Simulation summary

SCAN predicts that Ga3AlNAs3 (P3m1) has a calculated band gap of 0.00 eV. r2SCAN gives monoclinic NbZrW2C4 (#10) a lattice constant a of 5.455 Å, a lattice constant b of 3.160 Å, a lattice constant c of 5.475 Å, a density of 11.19 g/cm³ and a mean distance to the nearest neighbour of 2.206 Å.